Simulation summary

We ran r²SCAN on RhAs2 in P21/c and found that its negative of the reaction energy for O2 uptake is 3.45 eV per molecule and its first-step O2 uptake by mass is 15.8 %.
We ran r²SCAN on monoclinic CdP4 in #14 and found that its negative of the reaction energy for O2 uptake is 6.29 eV per molecule and its first-step O2 uptake by mass is 40.6 %.
When rhombohedral Ag3AsSe3 in #161 is calculated with r²SCAN (remark: the crystal is unstable), the negative of the reaction energy for O2 uptake is 3.81 eV per molecule.
We ran r2SCAN+rVV10 on Ag3HfTe4 in P-43m (remark: the crystal is unstable) and found that its negative of the reaction energy for O2 uptake is 10.20 eV per molecule.